Computed values

| Crystal | Space group | Case | Method | Remark | Result |
|---|---|---|---|---|---|
| a-SiCN:H (39 at.% H, Si₃₆N₂₂C₂₈H₅₄) | - | reaction Si-C + NH3 → Si-NH2 + H-C of one molecule with one Si-C bond, at one 1.89 Å bond picked for a low product, with the attacked Si bonded to 1 H, 1 N and 2 C, and the leaving C to 1 H and 3 Si at angles of 90°, 110° and 146° to the bond | rev-vdW-DF2 on r2SCAN+rVV10 geometries | the same calculation in r2SCAN+rVV10 missed its lab check on reaction energies; the glass is a bond-switching model | reaction energy (from the free gas and the empty glass, negative if favourable) -1.44 eV |
| gaseous OsI⁻ | - | quintet, anion of: osmium monoiodide | ωB97X-D3(BJ) | - | zero-point energy 0.009 eV; harmonic wavenumber 151 cm-1 |
| gas-phase ion-pair formation e⁻ + Nb(NMe2) → Nb⁺ + NMe2⁻ + e⁻ | - | - | r2SCAN-D4//ωB97X-D3(BJ) | not checked against measurements; an atom's spin-orbit lowering may be too small | thermochemical threshold energy at 0 K 10.01 eV |
| m-HfO₂ | - | vacancy on the hafnium sublattice (V_{Hf}), charge -1, spin 1/2, about C1 symmetry, nucleus: O with 1 O at 1.32 Å and 1 Hf at 2.73 Å, part of the defect and with the most spin | r2SCAN on HSE06 geometries | the state is in doubt; in a test radical the isotropic part was over 25% off the all-electron value | isotropic ¹⁷O hyperfine coupling a -85.3 MHz; axial ¹⁷O hyperfine coupling b (A∥ = a + 2b) -107 MHz |
| P–Cs pair (neutral atoms, isolated) | - | lowest electronic state found | scalar-relativistic r2SCAN | - | highest occupied orbital energy (0.25 Å apart) -2.61 eV; highest occupied orbital energy (0.3 Å apart) -3.36 eV; highest occupied orbital energy (0.35 Å apart) -2.71 eV; highest occupied orbital energy (0.4 Å apart) -2.90 eV; highest occupied orbital energy (0.45 Å apart) -3.04 eV; highest occupied orbital energy (0.5 Å apart) -3.13 eV |
| WF6 adsorbed on bare β-Mo2N(001) | - | coverage 0.69 per nm², intact | vdW-DF2 | the surface is metastable, as it has a lower form | shortest bond from adsorbate W to surface Mo 2.71 Å |
| amorphous In-Zn oxide (In:Zn = 1:3) | - | Zn atom (bonded to 3 O; to 4 O without the defect; 1.63 Å from the defect) at an O vacancy (charge 0; the missing O was bonded to 2 In and 2 Zn; nearest metals Zn at 1.6 Å, Zn at 1.8 Å, In at 1.9 Å, In at 2.8 Å and Zn at 2.9 Å) | r²SCAN | not checked against measurements; a learned potential made the glass; with the core hole its sign may differ | initial-state Zn 1s binding-energy shift (relative to its element's mean in the defect-free film) 1.06 eV; initial-state Zn 1s binding-energy shift (relative to the same atom without the defect) 0.81 eV |
| wurtzite ZnO | P6₃mc, No. 186 | vacancy–nitrogen complex (V_{O}–N_{O}), in its lowest form at each charge | HSE | not checked against measurements | change in formation energy at a hydrostatic volume change of -1.5% (charge +1, Fermi level at the valence band top) 169 meV; change in formation energy at a hydrostatic volume change of +1.5% (charge +1, Fermi level at the valence band top) -173 meV; change in formation energy at -2% biaxial strain in the (001) plane (charge +1, Fermi level at the valence band top) 276 meV; change in formation energy at +2% biaxial strain in the (001) plane (charge +1, Fermi level at the valence band top) -341 meV; change in formation energy at -1% strain under uniaxial stress along [100] in the most favourable orientation (charge +1, Fermi level at the valence band top) 52 meV; change in formation energy at +1% strain under uniaxial stress along [100] in the most favourable orientation (charge +1, Fermi level at the valence band top) -33 meV |
| dissociation of adsorbed AlBr₃ into adsorbed AlBr₂ and Br on W(110) | - | - | r2SCAN+rVV10//rev-vdW-DF2 | the same calculation in rev-vdW-DF2 missed its lab check; a pose with a barely broken bond is lower | activation barrier from the adsorbed reactant 0.01 eV |
| the fcc Cu(111) / L12 Al3Li(111) junction | - | listed from the bottom up, matched at 19:4 surface cells, strained by up to 1.3%, each crystal's close-packed rows turned from the last one's by 23° | r²SCAN | this method missed its lab check; an idealized interface; a layer is distorted or partly rebuilt | work of adhesion (between the lower Cu and the upper Al3Li) 2.39 J/m² |
| aqueous oxidation of the Si-H bond of Si(AsH2)(SiH3)(OH)-H (a cluster model of silicon with arsenic) by H2O2 | - | 3 further explicit waters, etchant at 1 mol/L, multistep oxidation | r2SCAN-D4/SMD//B3LYP-D4 | this method missed its lab check; in ωB97M-V/SMD it lies below a neighboring minimum, so is no barrier from that side | Gibbs energy of the first transition state relative to the separated reactants (Si-O forms and H transfer, 25 °C) 55.3 kJ/mol |
| the gas-phase dissociation MgCl(OEt)⁻ → Mg(OEt) + Cl⁻ | - | - | ωB97M-V//ωB97X-D3(BJ) | not checked against measurements | dissociation energy at 0 K 1.89 eV |